ωB97X-D3(BJ) predicts that the gas-phase oxidative addition Mo(EtCp)2 + SiH4 → MoH(EtCp)2(SiH3) has a q_Hirshfeld(Mo) in the product of 0.32 e.